Computed values

Formula, Space group, System, Functional, Remark, "Hf-rich equilibrium activation enthalpy of interstitial diffusion, with its most stable site as the zero of energy [eV]", "C-rich equilibrium activation enthalpy of interstitial diffusion, with its most stable site as the zero of energy [eV]"
HfC, Fm-3m, "dissolved Al, rich limits set by the pure elements or spontaneous vacancies, ignoring other compounds", optB86b-vdW on r2SCAN geometries, not checked against measurements, 5.14, 6.56